Computed values

Q: What does optB88-vdW//rev-vdW-DF2 give for cyclo[C(CH3)CH2CH2CH2CHCH]* → cyclo[C(CH3)CH2CH2CHCHCH]* + H* on Mo(110) (remark: not checked against measurements)?
A: The energy change of the surface reaction, each species adsorbed on its own is -0.56 eV.

Task: estimate the rev-vdW-DF2 result for the reaction Ru(C6H6)(tmm)* → Ru(CH2C(CH)CH2)(C6H6)* + H* on Ru(0001) (tmm: trimethylenemethane) (remark: this method puts whole depositions too far uphill).
Answer: energy change of the surface reaction, each species adsorbed on its own -2.59 eV